Relaxed structures from a DFT study of cyclo[C(CCH3)CHCHCHCH] adsorbed on Co/Si-terminated CoSi2(110)

They can include metastable forms and reference structures, such as a clean host or a free molecule. Learned potentials proposed many of the starting structures, and made any amorphous part.

A slab (C7Co30H7Si60), relaxed in rev-vdW-DF2 with the first 54 atoms held:
104
Lattice="11.3475 0 0 -3.7825 10.6985 0 0 0 25" pbc="T T F"
Co 0 0 6
Si 6.935 0.446 6
Si 9.456 1.337 6
Co 5.043 1.783 6
Si 0.63 2.229 6
Si 3.152 3.12 6
Co -1.261 3.566 6
Si 5.674 4.012 6
Si 8.195 4.904 6
Co 3.783 5.349 6
Si -0.63 5.795 6
Si 1.891 6.687 6
Co -2.522 7.132 6
Si 4.413 7.578 6
Si 6.935 8.47 6
Co 2.522 8.915 6
Si -1.891 9.361 6
Si 0.63 10.253 6
Si 1.261 0.446 7.891
Co 8.195 0.892 7.891
Si 3.783 1.337 7.891
Si 6.304 2.229 7.891
Co 1.891 2.675 7.891
Si 8.826 3.12 7.891
Si 0 4.012 7.891
Co 6.935 4.458 7.891
Si 2.522 4.904 7.891
Si 5.043 5.795 7.891
Co 0.63 6.241 7.891
Si 7.565 6.687 7.891
Si -1.261 7.578 7.891
Co 5.674 8.024 7.891
Si 1.261 8.47 7.891
Si 3.782 9.361 7.891
Co -0.63 9.807 7.891
Si 6.304 10.253 7.891
Co 0 0 9.783
Si 6.935 0.446 9.783
Si 9.456 1.337 9.783
Co 5.043 1.783 9.783
Si 0.63 2.229 9.783
Si 3.152 3.12 9.783
Co -1.261 3.566 9.783
Si 5.674 4.012 9.783
Si 8.195 4.904 9.783
Co 3.783 5.349 9.783
Si -0.63 5.795 9.783
Si 1.891 6.687 9.783
Co -2.522 7.132 9.783
Si 4.413 7.578 9.783
Si 6.935 8.47 9.783
Co 2.522 8.915 9.783
Si -1.891 9.361 9.783
Si 0.63 10.253 9.783
Co 8.139 0.87 11.608
Co 1.893 2.661 11.581
Co 6.99 4.496 11.611
Si 5.105 5.803 11.648
Co 5.665 8.033 11.648
Si 1.225 0.469 11.689
Si 3.78 1.377 11.68
Si 6.314 2.28 11.659
Si 8.803 3.081 11.651
Si 0.013 3.956 11.669
Si 2.557 4.856 11.675
Si 7.595 6.733 11.723
Si -1.243 7.593 11.707
Si 1.236 8.467 11.706
Si 3.744 9.336 11.726
Co -0.636 9.826 11.669
Si 6.249 10.258 11.661
Co 0.641 6.214 11.781
Co 11.14 0.21 13.524
Co 5.036 2.085 13.511
Co 10.082 3.241 13.489
Co 4.017 5.124 13.498
Si -0.685 5.526 13.533
Si 2.135 6.537 13.525
Si -2.047 9.546 13.545
Si 0.608 10.497 13.545
Si 6.806 0.517 13.579
Si 0.782 2.272 13.587
Si 2.998 3.079 13.586
Si 8.302 4.846 13.566
Co -2.467 7.201 13.6
Si 4.449 7.501 13.572
Si 6.917 8.567 13.58
Co 2.439 8.922 13.598
Si 9.075 1.194 13.724
Si 6.063 4.119 13.732
C -0.657 9.866 14.884
C -0.991 7.33 15.193
C 1.207 8.115 15.183
C -0.164 8.488 15.159
C -0.121 6.101 15.291
C 1.319 6.616 15.285
H -2.011 7.373 15.637
H 1.974 8.803 15.608
H 2.47 1.014 15.831
C 2.827 0.014 16.119
H -0.375 5.377 16.076
H 1.977 6.222 16.071
H 3.731 0.142 16.738
H -1.735 10.241 16.742

A slab (C7Co30H7Si60), relaxed in rev-vdW-DF2 with the first 54 atoms held:
104
Lattice="11.3475 0 0 -3.7825 10.6985 0 0 0 25" pbc="T T F"
Co 0 0 6
Si 6.935 0.446 6
Si 9.456 1.337 6
Co 5.043 1.783 6
Si 0.63 2.229 6
Si 3.152 3.12 6
Co -1.261 3.566 6
Si 5.674 4.012 6
Si 8.195 4.904 6
Co 3.783 5.349 6
Si -0.63 5.795 6
Si 1.891 6.687 6
Co -2.522 7.132 6
Si 4.413 7.578 6
Si 6.935 8.47 6
Co 2.522 8.915 6
Si -1.891 9.361 6
Si 0.63 10.253 6
Si 1.261 0.446 7.891
Co 8.195 0.892 7.891
Si 3.783 1.337 7.891
Si 6.304 2.229 7.891
Co 1.891 2.675 7.891
Si 8.826 3.12 7.891
Si 0 4.012 7.891
Co 6.935 4.458 7.891
Si 2.522 4.904 7.891
Si 5.043 5.795 7.891
Co 0.63 6.241 7.891
Si 7.565 6.687 7.891
Si -1.261 7.578 7.891
Co 5.674 8.024 7.891
Si 1.261 8.47 7.891
Si 3.782 9.361 7.891
Co -0.63 9.807 7.891
Si 6.304 10.253 7.891
Co 0 0 9.783
Si 6.935 0.446 9.783
Si 9.456 1.337 9.783
Co 5.043 1.783 9.783
Si 0.63 2.229 9.783
Si 3.152 3.12 9.783
Co -1.261 3.566 9.783
Si 5.674 4.012 9.783
Si 8.195 4.904 9.783
Co 3.783 5.349 9.783
Si -0.63 5.795 9.783
Si 1.891 6.687 9.783
Co -2.522 7.132 9.783
Si 4.413 7.578 9.783
Si 6.935 8.47 9.783
Co 2.522 8.915 9.783
Si -1.891 9.361 9.783
Si 0.63 10.253 9.783
Co 8.198 0.866 11.617
Co 1.901 2.647 11.637
Si 8.807 3.067 11.618
Co 5.671 8.008 11.607
Co -0.629 9.809 11.586
Si 1.246 0.421 11.691
Si 3.805 1.324 11.701
Si 6.309 2.212 11.681
Si 0.029 3.995 11.652
Si 2.506 4.882 11.664
Si 5.023 5.804 11.691
Co 0.591 6.255 11.746
Si 1.257 8.505 11.685
Si 3.777 9.345 11.691
Si 6.317 10.241 11.687
Co 6.968 4.489 11.755
Si 7.59 6.727 11.757
Si -1.317 7.617 11.763
Co 10.053 3.507 13.424
Si 5.569 3.946 13.44
Si 2.001 6.766 13.426
Si 7.007 0.495 13.54
Si 0.589 2.171 13.507
Si 3.127 3.103 13.542
Co 3.743 5.337 13.538
Si -0.732 5.748 13.509
Si 9.475 1.281 13.556
Co 5.058 1.742 13.57
Si 8.229 4.885 13.629
Si 4.42 7.612 13.572
Si 6.727 8.493 13.568
Co 2.519 8.974 13.552
Si -1.764 9.491 13.553
Si 0.558 10.22 13.578
Co 7.578 10.614 13.584
Co 8.732 7.351 13.76
C 8.037 5.972 15.15
C -0.674 5.919 15.516
H 5.886 5.964 15.511
C -2.054 6.526 15.611
H -0.56 4.879 15.855
C 6.833 6.104 16.05
C 0.215 6.902 16.128
C -1.874 7.83 16.148
H 1.276 6.734 16.303
H -2.68 8.525 16.376
C -0.495 8.031 16.463
H 6.798 7.081 16.557
H 6.889 5.326 16.832
H -0.083 8.948 16.88
